{"compound": "SrLa3CoTi3O12", "space_group": "P1", "method": "r2SCAN", "energy of formation [eV per atom]": -3.35}
{"compound": "orthorhombic Ba2ZnO3", "space_group": "Immm, #71", "method": "r2SCAN+rVV10", "net moment [μB per atom]": 0.00}
{"compound": "chalcopyrite lithium indium telluride (110) surface", "space_group": "I-42d, #122", "method": "r2SCAN+rVV10", "ionization potential [eV]": 5.85}
{"compound": "orthorhombic Cs4PdTe2Br2 (110) surface", "space_group": "Cmmm, #65", "system": "same orientation, cut at a different position", "method": "r2SCAN+rVV10", "remark": "may be polar", "surface energy [J/m²]": 0.37}
{"compound": "hexagonal Sc2MgN", "space_group": "P63/mmc, #194", "method": "r2SCAN", "net moment [μB per atom]": 0.00}
{"compound": "tetragonal NaCu2AsSe4", "space_group": "I-42m, #121", "method": "r2SCAN+rVV10", "energy of formation [eV per atom]": -0.36}
{"compound": "Hg4BeSe5", "space_group": "I-4", "method": "r2SCAN+rVV10", "volume [Å³ per atom]": 26.0}
{"compound": "orthorhombic NbMo3B5", "space_group": "Cmcm, #63", "system": "element: B, temperature: 1500, vacancies: 2", "method": "PET-MAD, by classical dynamics", "remark": "an upper limit", "log10 of B's tracer diffusion coefficient (or its upper limit) at 1500 K with 2% of its sites empty, in dynamics under a universal potential [cm²/s]": -8.05}
{"compound": "Ge3N4", "space_group": "I-43d", "system": "interstitial H", "method": "r2SCAN", "remark": "in a cell of 28 atoms, may include the filling of a band", "binding energy of one added H atom [eV]": -1.79}
{"compound": "hexagonal LaTaNi2Si2", "space_group": "P63/mmc, #194", "method": "r2SCAN", "density [g/cm³]": 8.05, "energy above competing phases [meV/atom]": 47, "cohesive energy [eV/atom]": 5.78, "states at Fermi level [per eV per atom]": 0.69}
{"compound": "rhombohedral Gd15MoO24", "space_group": "R-3, #148", "method": "HSE06", "theoretical band gap [eV]": 2.75}
{"compound": "trigonal WSeS (tungsten sulfoselenide)", "space_group": "P-3m1, #164", "method": "r2SCAN", "electronic permittivity by r2SCAN": 11.13}
{"compound": "cubic Ac4Si3", "space_group": "I-43d, #220", "method": "r2SCAN+rVV10", "volume [Å³ per atom]": 32.6}
{"compound": "monoclinic La2NiCu2 (20-1) surface", "space_group": "C2/m, #12", "method": "RPBE", "adsorption energy of N by RPBE [eV]": -1.03}
{"compound": "hexagonal HgAl8B14", "space_group": "P-6m2, #187", "method": "r2SCAN", "bulk modulus [GPa]": 154}
{"compound": "triclinic Ag8Ga7MoTe4S12", "space_group": "P1, #1", "method": "r2SCAN", "largest atomic moment [μB]": 0.56, "magnetisation [T]": 0.00, "lead of parallel spins over the best other order [meV per magnetic atom]": -6}
{"compound": "hexagonal Hf6TlB8Bi3", "space_group": "P-6m2, #187", "method": "r2SCAN+rVV10", "energy of formation [eV per atom]": -0.71}
{"compound": "monoclinic La2Ta2C3", "space_group": "C2/m, #12", "method": "r2SCAN", "remark": "the magnetic order is undecided", "net moment [μB per atom]": 0.04}
{"compound": "K4Mg3AlTe4SCl3", "space_group": "P1", "method": "r2SCAN", "volume [Å³ per atom]": 32.3}
{"compound": "rhombohedral Ti3GaAlC2", "space_group": "R3m, #160", "method": "r2SCAN", "volume [Å³ per atom]": 13.0}
{"compound": "KLiAgSbSe4", "space_group": "I-4", "system": "(100) surface", "method": "r2SCAN+rVV10", "ionization potential [eV]": 5.47}
{"compound": "tetragonal Cu6Al5IrTe12", "space_group": "I-4, #82", "method": "r2SCAN+rVV10", "shear modulus [GPa]": 20, "Young's modulus [GPa]": 55}
{"compound": "MnP-type NiSi", "space_group": "Pnma", "system": "interstitial H", "method": "r2SCAN", "binding energy of one added H atom [eV]": -1.09, "volume that one added H atom takes up [Å³]": 2.4, "change of the cell's net moment with one H atom added [μB]": 0.00}
{"compound": "Cu3Ga3Si5P8S4", "space_group": "I-4", "method": "HSE06 with spin-orbit coupling where it matters, at 300 K", "density-of-states mass of the holes in HSE06 [mₑ]": 2.49}
{"compound": "tetragonal FeCoB8 (001) surface", "space_group": "P-4m2, #115", "method": "r2SCAN", "surface energy [J/m²]": 0.56}
{"compound": "Nd4B4C4TeSe2", "space_group": "Cmce", "method": "r2SCAN+rVV10", "energy of formation [eV per atom]": -0.99}
{"compound": "monoclinic CaCu5RuV6O23", "space_group": "P21, #4", "method": "r2SCAN+U+rVV10", "density [g/cm³]": 4.22, "energy above competing phases [meV/atom]": 150}
{"compound": "Zr2Be2I", "space_group": "P63/mmc", "method": "r2SCAN", "density [g/cm³]": 6.02, "cohesive energy [eV/atom]": 4.45, "states at Fermi level [per eV per atom]": 0.555}
{"compound": "monoclinic YBiO4", "space_group": "P21/c, #14", "method": "HSE06+D3", "energy of formation [eV per atom]": -2.12}
{"compound": "trigonal Y2Th4SnSe12", "space_group": "P-31m, #162", "method": "r2SCAN+rVV10", "shear modulus [GPa]": 15, "Young's modulus [GPa]": 40}
{"compound": "Cu3SiTe4", "space_group": "I-42m", "method": "r2SCAN+rVV10", "shear modulus [GPa]": 22, "Young's modulus [GPa]": 59}
{"compound": "Ca26ThC27Se9", "space_group": "P3m1", "system": "(10-10) surface", "method": "r2SCAN", "surface energy [J/m²]": 0.87}